At the r2SCAN level, Co-Fe-Nb metallic glass (45 at.% Fe and 10 at.% Nb, balance Co) (remark: a learned potential made the glass) shows a ρ of 8.320 g/cm³, a mean coordination of 12.8, an average bond length of 2.600 Å and an E_form of 0.0713 eV/atom.

According to r2SCAN+rVV10, amorphous aluminum lithium titanium oxide (Al0.67Li0.2Ti0.13O1.365) (remark: a learned potential made the glass) has a ρ of 3.077 g/cm³, a tensile modulus of 136 GPa, an average coordination number of the cations of 4.58, an average bond length of 1.863 Å and an E_form of -3.12 eV/atom.

According to r2SCAN+rVV10, amorphous indium silicon tin oxide (In0.53Si0.24Sn0.23O1.735) (remark: a learned potential made the glass) has a ρ of 5.715 g/cm³, a tensile modulus of 95.8 GPa, an average coordination number of the cations of 5.26, an average bond length of 2.033 Å and an E_form of -2.07 eV/atom.

According to r2SCAN+rVV10, a-Te-Ge-Se-Sn (32 at.% Ge, 15 at.% Se and 12 at.% Sn, balance Te) (remark: a learned potential made the glass) has a ρ of 5.519 g/cm³, a tensile modulus of 27.3 GPa, a mean coordination of 2.87, an average bond length of 2.728 Å and an E_form of -0.0608 eV/atom.

At the r2SCAN with HSE06's shift level, a-Se-As-Te (40 at.% As and 17 at.% Te, balance Se) (remark: a learned potential made the glass) shows a refractive index (1550 nm) of 3.187.

According to r2SCAN, a-Ge2Te3Se5 (remark: a learned potential made the glass) has a static relative permittivity of 13.2.

At the r2SCAN+rVV10 level, a-Te-Se-Ge (10 at.% Se and 5 at.% Ge, balance Te) (remark: a learned potential made the glass) shows a ρ of 5.582 g/cm³, a tensile modulus of 18.4 GPa, a mean coordination of 2.34 and an E_form of 0.0993 eV/atom.

According to r2SCAN+rVV10, amorphous aluminum hafnium titanium oxide (Al0.43Hf0.29Ti0.28O1.785) (remark: a learned potential made the glass) has a ρ of 5.671 g/cm³, a tensile modulus of 154 GPa, an average coordination number of the cations of 5.56, an average bond length of 1.960 Å and an E_form of -3.40 eV/atom.

According to r2SCAN with HSE06's shift, amorphous aluminum boron magnesium oxide (Al0.62B0.32Mg0.06O1.47) (remark: a learned potential made the glass) has a calculated Tauc optical gap of 6.08 eV and a refractive index (633 nm) of 1.620.

At the r2SCAN+rVV10 level, a-HfAlON (22.7 at.% Hf, 15.8 at.% Al, 46.1 at.% O and 15.4 at.% N) (remark: a learned potential made the glass) shows a ρ of 7.499 g/cm³, a tensile modulus of 158 GPa, an average coordination number of the cations of 5.38, an average bond length of 2.027 Å and an E_form of -2.98 eV/atom.

At the r2SCAN with HSE06's shift level, a-SiC1.381 (density 2.795 g/cm³) (remark: a learned potential made the glass; this method failed a lab check: refractive index) shows a refractive index (633 nm) of 2.944.

At the r2SCAN with HSE06's shift level, amorphous La60Ti40 oxide (remark: a learned potential made the glass) shows a calculated Tauc optical gap of 4.53 eV and a refractive index (633 nm) of 2.139.

According to r2SCAN with HSE06's shift, amorphous hafnium niobium oxide (Hf0.75Nb0.25O2.125) (remark: a learned potential made the glass) has a calculated Tauc optical gap of 4.16 eV and a refractive index (633 nm) of 2.180.

At the r2SCAN with HSE06's shift level, amorphous silicon aluminum magnesium oxide (Si0.46Al0.36Mg0.18O1.64) (remark: a learned potential made the glass) shows a calculated Tauc optical gap of 6.05 eV and a refractive index (633 nm) of 1.582.

At the r2SCAN with HSE06's shift level, amorphous In64Ge23Sn13 oxide (remark: a learned potential made the glass) shows a refractive index (633 nm) of 2.028.

At the r2SCAN with HSE06's shift level, amorphous tin silicon indium magnesium oxide (Sn0.35Si0.3In0.2Mg0.15O1.75) (remark: a learned potential made the glass) shows a calculated Tauc optical gap of 3.21 eV and a refractive index (633 nm) of 1.844.

At the r2SCAN with HSE06's shift level, amorphous Al77Hf23 oxide (remark: a learned potential made the glass) shows a calculated Tauc optical gap of 5.95 eV and a refractive index (633 nm) of 1.802.

At the r2SCAN level, a-ZrHfON (20 at.% Zr, 15.7 at.% Hf, 49.4 at.% O and 14.8 at.% N) (remark: a learned potential made the glass) shows a static relative permittivity of 24.4.

According to r2SCAN+rVV10, a-Al-Si-O (cation ratio Al:Si = 94:6) (remark: a learned potential made the glass) has a ρ of 3.186 g/cm³, a tensile modulus of 162 GPa, an average coordination number of the cations of 4.68, an average bond length of 1.810 Å and an E_form of -3.21 eV/atom.

According to r2SCAN+rVV10, amorphous aluminum zirconium hafnium oxide (Al0.56Zr0.39Hf0.05O1.72) (remark: a learned potential made the glass) has a ρ of 4.534 g/cm³, a tensile modulus of 144 GPa, an average coordination number of the cations of 5.38, an average bond length of 1.975 Å and an E_form of -3.42 eV/atom.

According to r2SCAN, amorphous aluminum lanthanum titanium oxide (Al0.5La0.31Ti0.19O1.595) (remark: a learned potential made the glass) has a static relative permittivity of 15.5.

At the r2SCAN level, amorphous Ta51Cu27N22 (remark: a learned potential made the glass) shows a ρ of 13.50 g/cm³, a mean coordination of 10.7, an average bond length of 2.696 Å and an E_form of -0.326 eV/atom.

According to r2SCAN, Co-B metallic glass (35 at.% B, balance Co) (remark: a learned potential made the glass) has a ρ of 7.928 g/cm³, a mean coordination of 11.9, an average bond length of 2.325 Å and an E_form of -0.0352 eV/atom.

According to r2SCAN, amorphous aluminum germanium oxide (Al0.54Ge0.46O1.73) (remark: a learned potential made the glass) has a static relative permittivity of 8.95.

At the r2SCAN+rVV10 level, amorphous niobium bismuth lanthanum oxide (Nb0.52Bi0.3La0.18O2.02) (remark: a learned potential made the glass) shows a ρ of 6.182 g/cm³, a tensile modulus of 70.4 GPa, an average coordination number of the cations of 6.07, an average bond length of 2.200 Å and an E_form of -2.68 eV/atom.

At the r2SCAN with HSE06's shift level, a-Se-S-Si (32 at.% S and 15 at.% Si, balance Se) (remark: a learned potential made the glass) shows a refractive index (1550 nm) of 2.213.

According to r2SCAN with HSE06's shift, a-Sb-Se (44 at.% Se, balance Sb) (remark: a learned potential made the glass) has a refractive index (1550 nm) of 4.192.

At the r2SCAN with HSE06's shift level, amorphous silicon aluminum sodium boron oxide (Si0.52Al0.2Na0.16B0.12O1.6) (remark: a learned potential made the glass) shows a calculated Tauc optical gap of 6.76 eV and a refractive index (633 nm) of 1.479.

At the r2SCAN+rVV10 level, amorphous zinc tin aluminum gallium oxide (Zn0.41Sn0.26Al0.25Ga0.08O1.425) (remark: a learned potential made the glass) shows a ρ of 5.355 g/cm³, a tensile modulus of 122 GPa, an average coordination number of the cations of 4.80, an average bond length of 1.961 Å and an E_form of -2.09 eV/atom.

At the r2SCAN with HSE06's shift level, a-IZO (Zn:In = 65:35) (remark: a learned potential made the glass) shows a refractive index (633 nm) of 2.170.

According to r2SCAN, Fe-B-Ga metallic glass (26 at.% B and 8 at.% Ga, balance Fe) (remark: a learned potential made the glass) has a ρ of 7.262 g/cm³, a mean coordination of 11.9, an average bond length of 2.442 Å and an E_form of -0.00982 eV/atom.

At the a learned potential level, a-SiMgON (29.9 at.% Si, 6.6 at.% Mg, 57.8 at.% O and 5.7 at.% N) shows a ρ of 2.422 g/cm³, a number density of 72.76 atoms/nm³ and an average coordination number of the cations of 4.093.